{"formula": "monoclinic HfO2(010) between TiN(001) electrodes", "case": "Ti atom (bonded to 1 H at 1.92 Å and 5 N at 2.01 to 2.14 Å; bonded to the added H; in the electrode's outer plane) at H on O's site (1.8 Å into the monoclinic HfO2(010) from the electrode's outer plane) in a stack", "xc": "r²SCAN ΔSCF", "remark": "atoms' shifts narrowly missed their lab check; one small model of the interface; the stack has a lower, rebuilt form", "XPS binding-energy shift of Ti 2p from the same atom's defect-free value [eV]": -0.32}
{"formula": "monoclinic hafnia", "case": "Ti on the Hf site adjacent to H at an interstitial site, charge +1, atom: Ti with 7 O at 1.86 to 2.33 Å and 1 H at 2.30 Å, part of the defect", "xc": "r²SCAN ΔSCF", "remark": "such values missed their lab check, which had only other elements", "Ti 2p core-level shift with respect to Ti_Hf in the 0 charge state [eV]": 0.24, "Ti 2p BE shift due to initial-state effects, relative to the Ti-on-Hf defect at q = 0 [eV]": 0.22, "final-state contribution to the Ti 2p core-level shift relative to Ti on the Hf site in charge state 0 [eV]": 0.02}
{"formula": "TiN(001)/a-SiO2/TiN(001) (+1.7 O/nm²)", "case": "Ti atom (bonded to 5 N at 2.06 to 2.17 Å and 1 H at 2.09 Å; bonded to the added H; in the electrode's outer plane) at interstitial H (2.0 Å into the amorphous SiO2 from the electrode's outer plane) in a stack", "xc": "PBEsol ΔSCF on r²SCAN geometries", "remark": "atoms' shifts narrowly missed their lab check; one small model of the interface", "XPS binding-energy shift of Ti 2p from the same atom's defect-free value [eV]": 0.16, "Ti 2p binding-energy shift excluding final-state screening, vs. the same atom with no defect [eV]": 0.18, "final-state term of ΔE_B(Ti 2p) relative to the same atom in the defect-free model [eV]": -0.02}
{"formula": "rutile (titania)", "case": "missing Ti atom adjacent to H at an interstitial site, charge -3, atom: Ti with 6 O at 1.81 to 2.11 Å, 2.8 Å from the defect", "xc": "r²SCAN ΔSCF", "remark": "such values missed their lab check, which had only other elements", "change in titanium 2p binding energy from its perfect-crystal value [eV]": -0.42, "Ti 2p initial-state CLS vs. defect-free bulk [eV]": -0.53, "final-state relaxation contribution to the Ti 2p BE shift from the perfect-lattice value [eV]": 0.11}
{"formula": "metal-insulator-metal stack of monoclinic (010) ZrO2 with (001) TiN electrodes and an additional oxygen dose of 5.5 × 10¹⁴ atoms/cm²", "case": "Ti atom (bonded to 1 O at 1.97 Å and 5 N at 2.08 to 2.18 Å; 4.2 Å from the defect's centre; in the electrode's outer plane) at H on O's site (2.0 Å into the monoclinic ZrO2(010) from the electrode's outer plane) in a stack", "xc": "PBEsol ΔSCF on r²SCAN geometries", "remark": "atoms' shifts narrowly missed their lab check; one small model of the interface; includes a wider rearrangement of the stack; atoms move off their sites", "XPS binding-energy shift of Ti 2p from the same atom's defect-free value [eV]": -0.54, "Ti 2p binding-energy shift excluding final-state screening, vs. the same atom with no defect [eV]": -0.48, "final-state term of ΔE_B(Ti 2p) relative to the same atom in the defect-free model [eV]": -0.06}
{"formula": "a-HfO2/a-SiO2 capacitor with TiN(001) top and bottom electrodes and an extra 1.7 O atoms per nm²", "case": "Ti atom (bonded to 5 N at 2.00 to 2.14 Å and 1 H at 2.22 Å; bonded to the added H; in the electrode's outer plane against the amorphous HfO2) at H on O's site (2.1 Å into the amorphous HfO2 from the electrode's outer plane) in a stack", "xc": "PBEsol ΔSCF on r²SCAN geometries", "remark": "atoms' shifts narrowly missed their lab check; one small model of the interface", "XPS binding-energy shift of Ti 2p from the same atom's defect-free value [eV]": -0.28, "Ti 2p binding-energy shift excluding final-state screening, vs. the same atom with no defect [eV]": -0.28, "final-state term of ΔE_B(Ti 2p) relative to the same atom in the defect-free model [eV]": 0.00}